DFT results

formula, case, functional, remark, "minimum segregation energy over all sites, relative to a substitutional site in bulk Al₃Sc (negative if bound) [eV]"
substitutional Mo on the Sc sublattice at the L12 Al₃Sc Σ11[11̄0](113) STGB, one solute atom per 1.11 nm², RPBE, not checked against measurements, -0.75
Ti substituting for Al at the coincidence interface of Al3Sc(111) with Ti(0001), "one solute atom per 0.87 nm², matched at 1:4 surface cells, rotated by 0°, Ti strained by -1.6% and -1.6%", r2SCAN, "not checked against measurements; an idealized interface, with no sites tried inside the Ti", -0.05